Calculated properties

DFT-PBE gives the (11-20) surface of AuCuSn2 (P-3m1) (8.6 Å film) a nearest-neighbor distance averaged over all atoms of 2.703 Å, a vertical distance between the film's topmost and bottommost nuclei of 6.506 Å and a minimum nearest-neighbour distance of 2.668 Å.

DFT-PBEsol predicts that a Ti(110) slab (Fm-3m, No. 225) (14.3 Å slab) has a nearest-neighbor distance averaged over all atoms of 2.793 Å, a vertical distance between the film's topmost and bottommost nuclei of 12.66 Å and a minimum nearest-neighbour distance of 2.734 Å.